Calculated properties

## GdGaO3 in #12
SevenNet-0 (machine-learned potential) results
remark: doubtful: the cell and its end members may not have kept one structure
mixing energy relative to Ga2O3 and Gd2O3 in the C2/m structure: 110.8 meV per atom